Simulation summary

formula, system, theory, remark, effective U for charge state -1 [eV]
C vacancy near the SiO2 interface on both polar faces of 4H-SiC (model 3), "interface 1: SiO2 on Si-face 4H-SiC(0001), depth in SiC: 1.2 Å, nearest neighbors of site: 4 Si", HISS, one site in one model; not converged with the cell's size; the same calculation in HSE06 missed its lab check, 0.08